Crystal & Space group & Case & Theory & Remark & Core-level Zr 3d binding-energy shift (relative to the perfect crystal) [eV] \\
\hline
HfZrO4 & Pc & N on O's site next to Y on Hf's site, polar orthorhombic phase, Hf and Zr in alternate (001) planes, charge +2, on the O site with 2 Zr at 2.04 to 2.16 Å and 1 Hf at 2.13 Å, atom: Zr with 6 O at 2.09 to 2.24 Å and 1 N at 2.28 Å, 2.2 Å from the defect & HSE06 ΔSCF on r2SCAN geometries & such values missed their lab check, which had only other elements & 0.20 \\